Q: What does r²SCAN give for Ba2ScO4 (I4/mmm)?
A: The states at the Fermi level per eV per atom of its element (Ba 5d) is 0.061, the states at the Fermi level per eV per atom of its element (Sc 3d) is 0.021 and the states at the Fermi level per eV per atom of its element (O 2p) is 1.02.